First-principles data

compound & space group & case & method & remark & ⁷⁵As NQCC [MHz] & site spin magnetisation (Voronoi-cell integration) [electrons] \\
\hline
zinc blende gallium arsenide & F$\bar{4}$3m, no. 216 & H$_{\mathrm{i}}$–Se$_{\mathrm{As}}$ center, charge +1, spin 1/2, about C3v symmetry, nucleus: As with 4 Ga at 2.42 to 2.46 Å, 3.63 Å from the atom with the most spin, mean of 3 alike & PBEsol on HSE06 geometries & this charge is never the stable one & 11.5 & 0.010 \\